According to ωB97M-V/SMD//B3LYP-D4, the aqueous cleavage of the Si-O bond of Si(OSiH3)F2-OSiH3 (a cluster model of SiO2) by H3PO4 (6 further explicit waters, etchant at 1 mol/L, associative path) (remark: this method missed its lab check) has a contribution of the gas-phase electronic energy to Δ‡G at T = 25 °C of 34.2 kJ/mol, an implicit solvation contribution to the free energy barrier at 25 °C of -50.4 kJ/mol, a ΔZPVE term in ΔG‡ (25 °C) of 15.0 kJ/mol, a thermal enthalpy contribution to the Gibbs free energy of activation at 25 °C of -5.5 kJ/mol and a −TΔS contribution to ΔG‡ at 25 °C of 73.6 kJ/mol.
At the ωB97M-V/SMD//B3LYP-D4 level, the Si-C bond scission of SiF3-CH2F by water in aqueous solution (cluster model of an as-made or plasma-exposed low-k film) (3 additional explicit water molecules, pure water, associative mechanism) (remark: this method missed its lab check) shows a contribution of the gas-phase electronic energy to Δ‡G at T = 25 °C of 146.1 kJ/mol, an implicit solvation contribution to the free energy barrier at 25 °C of -59.7 kJ/mol, a ΔZPVE term in ΔG‡ (25 °C) of -2.5 kJ/mol, a thermal enthalpy contribution to the Gibbs free energy of activation at 25 °C of -1.9 kJ/mol and a −TΔS contribution to ΔG‡ at 25 °C of 48.2 kJ/mol.